DFT results

r2SCAN+rVV10 gives the reaction O-H* + Ru(dmbd)(CO)3 → O-Ru(CO)3(dmbd·H)* (Ru(dmbd)(CO)3 = tricarbonyl(2,3-dimethylbutadiene)ruthenium) at a full inhibitor layer of acetic acid (bound by AcOH + OH* → C2H3O2* + H2O; 3.4 per nm²) on amorphous SiO2 film surface with an areal OH density of 4.1/nm² (1.45 nm² surface unit cell) (remark: one patch of a glass that a learned potential made; the slab has a lower form) a Bader charge of the reacting O atom at the transition state of -1.46 e, a Bader charge of the reacting H atom at the transition state of 0.46 e, a Bader charge of the reacting Ru atom at the transition state of 1.05 e and a Bader charge of the reacting C atom at the transition state of -0.36 e.